According to r²SCAN+rVV10, Sn:ZrO2 in the antipolar Pbca phase, 6.25 cation% Sn (epitaxial constraint: polar phase (001), biaxial strain 0%, orientation of lowest energy for this phase, 1 SQS, Zr30Sn2O64) has an effective CN of Sn of 6.9, a mean Sn bond length of 2.131 Å, an effective CN of Zr of 6.8, a mean Zr bond length of 2.150 Å, an effective CN of O of 3.5 and a mean O bond length of 2.146 Å.